Calculated properties

crystal  space group  system  method  ionization energy [eV]
lead selenide  -  (001)-oriented film, roughly 9 Å in thickness, outermost Pb sites occupied by Sr  MS2  4.07
Si2CGe  Cm, No. 8  (010) surface plane, 6.8 Å thick layer  LDA  5.21
ordered Sr0.5Ca0.5Te  P4/mmm, No. 123  (110) surface plane, 16.2 Å thick layer  PBEsol  4.52
SnPtSeS3  -  2D sheet  HSE06@PBE  6.24